Ga vacancy near the interface of Al2O3 on GaN(0001), 6.1 Å inside GaN from its Ga-polar (0001) interface with Al₂O₃ (interface 1), bonded to 4 N | HSE (remark: one site in one model; this method missed its lab check) | defect transition level above the valence band of GaN for charge 0 → -1, without lattice relaxation after the transition 2.04 eV | relaxation energy after the vertical transition from charge 0 to -1 0.62 eV | defect transition level above the valence band of GaN for charge -1 → 0, without lattice relaxation after the transition 0.91 eV | relaxation energy after the vertical transition from charge -1 to 0 0.50 eV | configuration coordinate displacement ΔQ for the 0/-1 transition 1.9 amu^½ Å
an N vacancy near the interface of SiO2 on GaN(1-100), 6.2 Å into the GaN from interface 2, at a site bonded to 4 Ga | HSE (remark: one site in one model; a metastable level; this method missed its lab check) | defect transition level above the valence band of GaN for charge +3 → +2, without lattice relaxation after the transition 1.35 eV | relaxation energy after the vertical transition from charge +3 to +2 0.95 eV | defect transition level above the valence band of GaN for charge +2 → +3, without lattice relaxation after the transition -0.42 eV | relaxation energy after the vertical transition from charge +2 to +3 0.83 eV | configuration coordinate displacement ΔQ for the +3/+2 transition 4.1 amu^½ Å
a Ga vacancy near the interface of pseudomorphic Al0.5Ga0.5N on GaN(0001), 6.0 Å into the Al0.5Ga0.5N from interface 2, the N face, (000-1), of GaN against Al0.5Ga0.5N, at a site bonded to 4 N | HSE (remark: one site in one model; a metastable level; a broken-symmetry spin state; this method missed its lab check) | defect transition level above the valence band of GaN for charge +1 → 0, without lattice relaxation after the transition 0.86 eV | relaxation energy after the vertical transition from charge +1 to 0 0.39 eV | defect transition level above the valence band of GaN for charge 0 → +1, without lattice relaxation after the transition 0.09 eV | relaxation energy after the vertical transition from charge 0 to +1 0.38 eV | configuration coordinate displacement ΔQ for the +1/0 transition 1.3 amu^½ Å
N-vacancy defect near the interface of pseudomorphically strained Al₀.₂₅Ga₀.₇₅N on GaN(0001), 3.6 Å inside GaN from its N-polar (0001̄) interface with Al₀.₂₅Ga₀.₇₅N (interface 2), bonded to 4 Ga | HSE (remark: one site in one model; a metastable level; this method missed its lab check) | defect transition level above the valence band of GaN for charge +3 → +2, without lattice relaxation after the transition 1.49 eV | relaxation energy after the vertical transition from charge +3 to +2 0.96 eV | defect transition level above the valence band of GaN for charge +2 → +3, without lattice relaxation after the transition -0.34 eV | relaxation energy after the vertical transition from charge +2 to +3 0.87 eV | configuration coordinate displacement ΔQ for the +3/+2 transition 4.0 amu^½ Å